DFT results

Task: estimate the r2SCAN meta-GGA result for La2Ir4Sn3Sb (P-4m2, no. 115).
Answer: electrons per atom (filled shells, Sb 5p) 3.2 and band centre from the Fermi level (filled shells, Sb 5p) -4.23 eV

Task: estimate the r2SCAN meta-GGA result for Ca3Zn2Al9 (Immm).
Answer: electrons per atom (filled shells, Zn 3d) 9.9, band centre from the Fermi level (filled shells, Zn 3d) -7.84 eV, electrons per atom (filled shells, Al 3p) 2.6 and band centre from the Fermi level (filled shells, Al 3p) -3.10 eV

Q: What does r2SCAN meta-GGA give for NiPt2 (I4/mmm, no. 139)?
A: The electrons per atom (filled shells, Ni 3d) is 8.7, the band centre from the Fermi level (filled shells, Ni 3d) is -2.31 eV, the electrons per atom (filled shells, Pt 5d) is 9.0 and the band centre from the Fermi level (filled shells, Pt 5d) is -3.48 eV.

Task: estimate the r2SCAN meta-GGA result for La4NiCu3 (Pm, no. 6).
Answer: electrons per atom (filled shells, Cu 3d) 9.7 and band centre from the Fermi level (filled shells, Cu 3d) -3.25 eV

Q: What does r²SCAN+rVV10 give for C9H10ClFO2S (P-1, no. 2)?
A: The electrons per atom (filled shells, C 2p) is 2.8, the band centre from the valence band top (filled shells, C 2p) is -4.99 eV, the electrons per atom (filled shells, H 1s) is 0.7, the band centre from the valence band top (filled shells, H 1s) is -5.82 eV, the electrons per atom (filled shells, O 2p) is 4.8 and the band centre from the valence band top (filled shells, O 2p) is -3.17 eV.

Q: What does r2SCAN meta-GGA give for MgAu3In5 (C2/c)?
A: The electrons per atom (filled shells, Au 5d) is 9.6, the band centre from the Fermi level (filled shells, Au 5d) is -5.34 eV, the electrons per atom (filled shells, In 5s) is 1.3, the band centre from the Fermi level (filled shells, In 5s) is -5.62 eV, the electrons per atom (filled shells, In 5p) is 2.2 and the band centre from the Fermi level (filled shells, In 5p) is -3.41 eV.

Task: estimate the r²SCAN+rVV10 result for C10H10Br6CuN2 (P-1, no. 2).
Answer: electrons per atom (filled shells, C 2p) 2.6, band centre from the valence band top (filled shells, C 2p) -5.60 eV, electrons per atom (filled shells, Br 4p) 5.4 and band centre from the valence band top (filled shells, Br 4p) -1.70 eV

Q: What does r2SCAN meta-GGA give for BaWN3 (P1, no. 1)?
A: The electrons per atom (filled shells, Ba 5p) is 6.0, the band centre from the valence band top (filled shells, Ba 5p) is -12.49 eV, the electrons per atom (filled shells, W 5d) is 3.7, the band centre from the valence band top (filled shells, W 5d) is -4.01 eV, the electrons per atom (filled shells, N 2p) is 4.0 and the band centre from the valence band top (filled shells, N 2p) is -3.25 eV.

Q: What does r2SCAN meta-GGA give for CaAu2Zn (R-3m, no. 166)?
A: The electrons per atom (filled shells, Au 5d) is 9.8, the band centre from the Fermi level (filled shells, Au 5d) is -4.83 eV, the electrons per atom (filled shells, Zn 3d) is 10 and the band centre from the Fermi level (filled shells, Zn 3d) is -7.67 eV.

Task: estimate the r²SCAN+U result for SrCeO2I (Cmcm, no. 63).
Answer: electrons per atom (filled shells, Ce 5d) 1.3, band centre from the valence band top (filled shells, Ce 5d) -4.42 eV, electrons per atom (filled shells, Ce 4f) 1.2, band centre from the valence band top (filled shells, Ce 4f) -0.51 eV, electrons per atom (filled shells, O 2p) 4.9 and band centre from the valence band top (filled shells, O 2p) -3.88 eV

Task: estimate the r²SCAN+rVV10 result for CsK2Au3As2 (R-3m, no. 166).
Answer: electrons per atom (filled shells, Cs 5p) 6.0, band centre from the valence band top (filled shells, Cs 5p) -9.25 eV, electrons per atom (filled shells, K 3p) 6.0, band centre from the valence band top (filled shells, K 3p) -14.56 eV, electrons per atom (filled shells, Au 5d) 9.7 and band centre from the valence band top (filled shells, Au 5d) -3.73 eV

Q: What does r2SCAN meta-GGA give for Mo2Rh3Zn (P4/mmm, no. 123)?
A: The electrons per atom (filled shells, Mo 4d) is 5.1, the band centre from the Fermi level (filled shells, Mo 4d) is -2.77 eV, the electrons per atom (filled shells, Rh 4d) is 8.3, the band centre from the Fermi level (filled shells, Rh 4d) is -2.89 eV, the electrons per atom (filled shells, Zn 3d) is 10 and the band centre from the Fermi level (filled shells, Zn 3d) is -7.09 eV.

Task: estimate the r²SCAN+U result for rutile MoO2 (P42/mnm).
Answer: electrons per atom (filled shells, Mo 4d) 3.7, band centre from the Fermi level (filled shells, Mo 4d) -4.05 eV, electrons per atom (filled shells, O 2p) 4.9 and band centre from the Fermi level (filled shells, O 2p) -4.62 eV

Task: estimate the r2SCAN meta-GGA result for SrMg2MnN4 (Pmn21, no. 31).
Answer: electrons per atom (filled shells, Mn 3d) 5.0, band centre from the Fermi level (filled shells, Mn 3d) -4.40 eV, electrons per atom (filled shells, N 2p) 4.5 and band centre from the Fermi level (filled shells, N 2p) -3.11 eV

Q: What does r2SCAN meta-GGA give for Hf3Zr2 (Cmcm)?
A: The electrons per atom (filled shells, Hf 5d) is 3.0, the band centre from the Fermi level (filled shells, Hf 5d) is -1.69 eV, the electrons per atom (filled shells, Zr 4d) is 3.1 and the band centre from the Fermi level (filled shells, Zr 4d) is -1.68 eV.

Q: What does r²SCAN+U give for Ba2PuO5(OH) (P1, no. 1)?
A: The electrons per atom (filled shells, Ba 5p) is 5.9, the band centre from the valence band top (filled shells, Ba 5p) is -10.77 eV, the electrons per atom (filled shells, Pu 6d) is 1.8, the band centre from the valence band top (filled shells, Pu 6d) is -3.32 eV, the electrons per atom (filled shells, Pu 5f) is 4.8 and the band centre from the valence band top (filled shells, Pu 5f) is -1.89 eV.